Q: What does rMS-RPBEl give for a (010) surface slab of intermetallic Hf2ZrIn3 (about 13 Å thick ({110} on the underlying tetragonal axes))?
A: The density of states within about 0.2 eV of the Fermi level is 0.661 states/eV per atom.

Q: What does SevenNet-l3i5 (machine-learned potential) give for platinum-site copper in L12 CrPt3 (1 in 24)?
A: The substitution energy is 0.64 eV.